Calculated properties

| Crystal | Case | Theory | Remark | Mean bond length in cation layer 7 (counted from the face with the higher vacuum level) [Å] | Mean bond length in cation layer 8 (counted from the face with the higher vacuum level) [Å] |
|---|---|---|---|---|---|
| unsupported 8-cation-layer Hf₀.₅Zr₀.₅O₂ (101) slab cleaved from the centrosymmetric orthorhombic Pbcn phase | indices based on a 4.9 × 5.7 × 5.2 Å unit cell, layered Hf/Zr ordering, bare surfaces | r2SCAN+rVV10 | not checked against measurements; it may have no barrier to the lower form; only metastable | 2.133 | 2.082 |